Simulation summary

With DSH, we obtain for ScNaNb2O7 (space group C2) a calculated energy gap of 7.00 eV. When bulk Ta2AlC (211 MAX phase, P63/mmc) is measured, the band gap is 0 eV (a metal, no gap). Calculations on a 211 MAX phase Ta<sub>2</sub>AlC(10-10) slab (film thickness 8.0 Å) with DFT (r2SCAN) yield a calculated energy gap of 0.00 eV. Calculations on Sc<sub>3</sub>SbTe<sub>2</sub> (space group C2/c, no. 15) with DFT (r2SCAN) yield a calculated energy gap of 0.00 eV. With HISS, we obtain for HfTiMoNi (space group F-43m) a calculated energy gap of 0.00 eV. With EV93, we obtain for a PdCuIn<sub>4</sub>(100) slab (space group I422, no. 97) (film thickness 13.2 Å) a calculated energy gap of 0.00 eV. With hybrid DFT (HSE06), we obtain for the (010) surface of ZnBi2O4 (space group C2/m) (5.1 Å film) a calculated energy gap of 2.95 eV. With DFT (PBEsol), we obtain for a (100) film of FeSb2O6 (about 9 Å thick, with Se for the outermost O) a calculated energy gap of 0.00 eV. Calculations on La<sub>2</sub>RuSi (space group R3m, no. 160) with MVS yield a calculated energy gap of 0.00 eV.